DFT results

- corundum-type Mg4Ta2O9: r2SCAN calculated E_gap 4.85 eV
- (2 3 0)-oriented orthorhombic Zn3CrN4 surface [Pmn2_1], no spin: r2SCAN E_surf 1.13 J/m2
- orthorhombic Mo2BC [Cmcm]: r2SCAN V/N 10.3 A^3/atom
- monoclinic BaPbV2O7 [P2_1/c]: r2SCAN+rVV10 elastic shear modulus 21 GPa, Young's modulus E 54 GPa